Calculated properties

Q: What does DD-PBE0 on HSE06 geometries give for a pair made of a N-on-O substitution and a N-on-O substitution in o-hafnia (No. 29) (charge +1, spin 1/2, on the O site with 3 Hf at a mean 2.10 Å and the O site with 3 Hf at a mean 2.10 Å, about C1 symmetry, nucleus: O with 4 Hf at 2.14 to 2.25 Å, 3.0 Å from the atom with the most spin) (remark: the electron may be partly the host's own)?
A: The isotropic ¹⁷O hyperfine coupling a is -4.11 MHz, the axial ¹⁷O hyperfine coupling b (A∥ = a + 2b) is -1.26 MHz, the quadrupole coupling eQVzz/h of ¹⁷O is -1.19 MHz and the net spin on the atom (in its Voronoi cell) is 0.008 electrons.

Q: What does r2SCAN on HSE06 geometries give for a pair made of a La-on-Hf substitution and a Ti-on-Hf substitution in ordered Hf0.5Zr0.5O2 (No. 7) (polar orthorhombic phase, Hf and Zr in alternate (001) planes, charge 0, spin 1/2, about C1 symmetry, nucleus: O with 1 Hf at 2.13 Å, 1 Ti at 2.16 Å, 1 O at 2.23 Å and 1 Zr at 2.26 Å, with the most spin) (remark: a lower, rearranged state exists; in a test radical the isotropic part was over 25% off the all-electron value)?
A: The isotropic ¹⁷O hyperfine coupling a is -90.9 MHz and the axial ¹⁷O hyperfine coupling b (A∥ = a + 2b) is -90.6 MHz.

Task: estimate the DD-PBE0 on HSE06 geometries result for Os on Ge's site in rutile GeO2 (P42/mnm) (charge 0, spin 1, about D2h symmetry, nucleus: O with 2 Ge at 1.88 Å and 1 Os at 1.95 Å, 1.95 Å from the atom with the most spin, mean of 2 alike).
Answer: isotropic ¹⁷O hyperfine coupling a 1.13 MHz, axial ¹⁷O hyperfine coupling b (A∥ = a + 2b) -4.87 MHz, quadrupole coupling eQVzz/h of ¹⁷O 7.26 MHz and net spin on the atom (in its Voronoi cell) 0.094 electrons

Q: What does r2SCAN on HSE06 geometries give for a pair made of an Y-on-Al substitution and a H interstitial in alpha-aluminum oxide (No. 167) (charge 0, spin 1/2, about C1 symmetry, nucleus: O with 3 Al at 1.83 to 1.96 Å, 1 H at 2.00 Å and 1 Y at 2.07 Å, 2.0 Å from the atom with the most spin) (remark: this charge is never the stable one; in a test radical the isotropic part was over 25% off the all-electron value)?
A: The isotropic ¹⁷O hyperfine coupling a is -49.9 MHz and the axial ¹⁷O hyperfine coupling b (A∥ = a + 2b) is -8.54 MHz.

Task: estimate the DD-PBE0 on HSE06 geometries result for a pair made of a B-on-Mg substitution and a B-on-Mg substitution in rock-salt magnesia (charge +1, spin 1/2, about C2 symmetry, nucleus: O with 1 B at 1.49 Å and 5 Mg at 2.10 to 2.41 Å, 1.49 Å from the atom with the most spin, mean of 2 alike) (remark: this charge is never the stable one).
Answer: isotropic ¹⁷O hyperfine coupling a -25.3 MHz, axial ¹⁷O hyperfine coupling b (A∥ = a + 2b) -10.6 MHz, quadrupole coupling eQVzz/h of ¹⁷O -4.56 MHz and net spin on the atom (in its Voronoi cell) 0.059 electrons

Q: What does HSE06 give for Sc on Zr's site next to Ti on Zr's site in monoclinic ZrO2 (P21/c) (charge 0, spin 1/2, about C1 symmetry, nucleus: O with 2 Zr at 2.18 to 2.26 Å and 1 Sc at 2.19 Å, with the most spin) (remark: a lower, rearranged state exists)?
A: The isotropic ¹⁷O hyperfine coupling a is -44.5 MHz, the axial ¹⁷O hyperfine coupling b (A∥ = a + 2b) is -121 MHz, the quadrupole coupling eQVzz/h of ¹⁷O is -14.3 MHz, the field-gradient asymmetry η is 0.10, the net spin on the atom (in its Voronoi cell) is 0.821 electrons and the net s spin on the atom (in its PAW sphere) is 0.011 electrons.

Task: estimate the r2SCAN on HSE06 geometries result for a pair made of a Ca-on-Y substitution and a Ca-on-Y substitution in bixbyite yttria (charge -1, spin 1/2, on the Y site with 6 O at a mean 2.28 Å and the Y site with 6 O at a mean 2.28 Å, about C1 symmetry, nucleus: O with 3 Y at 2.25 to 2.28 Å and 1 Ca at 2.31 Å, 2.93 Å from the atom with the most spin) (remark: this charge is never the stable one; in a test radical the isotropic part was over 25% off the all-electron value).
Answer: isotropic ¹⁷O hyperfine coupling a -11.0 MHz and axial ¹⁷O hyperfine coupling b (A∥ = a + 2b) -12.2 MHz

Q: What does PBEsol on HSE06 geometries give for a Mn-on-Hf substitution in HfSiO4 (hafnium orthosilicate) (No. 141) (charge -1, spin 2, about C2v symmetry, nucleus: O with 1 Si at 1.64 Å, 1 Mn at 1.97 Å and 1 Hf at 2.28 Å, 1.97 Å from the atom with the most spin, mean of 2 alike)?
A: The isotropic ¹⁷O hyperfine coupling a is 2.74 MHz, the axial ¹⁷O hyperfine coupling b (A∥ = a + 2b) is 1.19 MHz and the net spin on the atom (in its Voronoi cell) is 0.011 electrons.

Q: What does r2SCAN on HSE06 geometries give for a Tc-on-Zn substitution in wurtzite zinc(II) oxide (No. 186) (charge +2, spin 1/2, about Cs symmetry, nucleus: O with 3 Zn at 2.02 Å and 1 Tc at 2.09 Å, 2.09 Å from the atom with the most spin) (remark: the ground state is unsure; rough, as it's sensitive to the k-mesh; in a test radical the isotropic part was over 25% off the all-electron value)?
A: The isotropic ¹⁷O hyperfine coupling a is -4.46 MHz and the axial ¹⁷O hyperfine coupling b (A∥ = a + 2b) is -5.74 MHz.

Q: What does HSE06 give for a pair made of a Zn-on-Ga substitution and a H interstitial in monoclinic gallium(III) oxide (charge +1, spin 1/2, on the Ga site with 4 O at a mean 1.84 Å, about C1 symmetry, nucleus: O with 2 Ga at 1.91 to 2.04 Å and 1 Zn at 2.01 Å, with the most spin)?
A: The isotropic ¹⁷O hyperfine coupling a is -67.3 MHz, the axial ¹⁷O hyperfine coupling b (A∥ = a + 2b) is -114 MHz, the quadrupole coupling eQVzz/h of ¹⁷O is -10.1 MHz, the field-gradient asymmetry η is 0.29, the net spin on the atom (in its Voronoi cell) is 0.737 electrons and the net s spin on the atom (in its PAW sphere) is 0.014 electrons.

Task: estimate the DD-PBE0 on HSE06 geometries result for a Co-on-Ti substitution in anatase titania (charge 0, spin 1/2, about C2v symmetry, nucleus: O with 3 Ti at 1.93 to 1.98 Å, 3.83 Å from the atom with the most spin, mean of 4 alike) (remark: a lower, rearranged state exists).
Answer: isotropic ¹⁷O hyperfine coupling a -1.15 MHz, axial ¹⁷O hyperfine coupling b (A∥ = a + 2b) -1.11 MHz, quadrupole coupling eQVzz/h of ¹⁷O -1.19 MHz and net spin on the atom (in its Voronoi cell) 0.006 electrons